Simulation summary

| compound | space group | system | functional | remark | result |
|---|---|---|---|---|---|
| A15 V$_{3}$Pd | Pm$\bar{3}$n, No. 223 | +0.5% uniaxial strain along [111] | r2SCAN+D3(BJ)+SOC | - | mean density of states in a window of roughly ±0.2 eV centred on E$_{F}$ 1.487 states/eV per atom; ΔE vs. the undeformed cell 0.198 meV/atom; stress along the uniaxial loading direction (positive for tension) 0.954 GPa |
| Cs$_{4}$RbAuO$_{2}$Se | P4/mmm, No. 123 | - | RS-DDH | - | calculated lowest direct band-gap energy E$_{dir}$ 3.265 eV |
| Li$_{3}$GaN$_{2}$ | Ia$\bar{3}$, No. 206 | - | HSE06 | - | CBM effective mass 0.34 m0 |
| Ca2MgAg4Zn3 | P-4m2 | - | PET-MAD-S 1.6 (machine-learned potential) | - | elastic stiffness constant C$_{44}$ 22.44 GPa; ν (Hill average) 0.412 |
| InB$_{3}$N$_{4}$ | Cm, No. 8 | - | SOGGA | - | CBM effective mass 0.34 m0 |
| Rb$_{2}$SiH$_{6}$ | Fm$\bar{3}$m, No. 225 | -3% biaxial strain in the (111) plane | r²SCAN | - | cell volume per atom 14.2 Å^3/atom |
| BaMg$_{2}$AsBi | Cm, No. 8 | Cm order with 61% unlike pairs | r²SCAN | - | direction-averaged hole mass m$_{h}$ (harmonic mean) 0.243 m0; energy difference ΔE with respect to the Cm arrangement having 50% dissimilar-atom pairs -9.113 meV/atom |
| ScAuHg | P4/mmm, No. 123 | - | LDA | - | formation energy -0.68 eV/atom |
| Sc9In2GaN3 | P-3m1 | - | r²SCAN | - | spectral reflectance at 589 nm 45.24 %; 589 nm refractive index 3.276; extinction coefficient at 589 nm 2.376; 193 nm refractive index 1.204; extinction coefficient at 193 nm 2.055 |
| NaInTiF$_{6}$ | P312, No. 149 | - | r²SCAN | doubtful | CBM effective mass 5.87 m0 |
| Au$_{3}$Ga$_{3}$S$_{3}$Te$_{2}$Se | Cm, No. 8 | - | HSE06 | - | calculated VBM–CBM gap 0.00 eV |
| SnClI$_{3}$ | P6$_{3}$mc, No. 186 | - | r2SCAN+D3(BJ) | - | cell volume per atom 44.4 Å^3/atom |
| C$_{32}$H$_{34}$N$_{2}$O$_{2}$S$_{2}$ | P$\bar{1}$, No. 2 | - | PBEsol+D3(BJ) | doubtful: the cell isn't fully relaxed | CBM effective mass 2.40 m0 |
| Fe$_{3}$Ir$_{4}$Si | I4/mmm, No. 139 | - | HISS | - | cell volume per atom 13.2 Å^3/atom |
| Hf2TaPdSi4 | Pmm2 | - | PBEsol | - | cell volume per atom 15.8 Å^3/atom |
| LiAgCrO4 | I-4 | on the lattice of LiAgMoO4 | PBEsol | - | arithmetic mean of the Voigt and Reuss shear moduli 13.76 GPa; E$_{Hill}$ 35.78 GPa; elastic stiffness constant C$_{11}$ 41.98 GPa; elastic stiffness constant C$_{12}$ 16.73 GPa; elastic stiffness constant C$_{13}$ 26.08 GPa |